1. encounter complex for gas-phase conversion of VOCl3 and Al(CH3)3 into VO(CH3)Cl2 and Al(CH3)2Cl by ligand exchange, singlet: PW6B95-D3(BJ)//ωB97X-D3(BJ) (remark: not checked against measurements) enthalpy at 298 K relative to the separated reactants -44.6 kJ/mol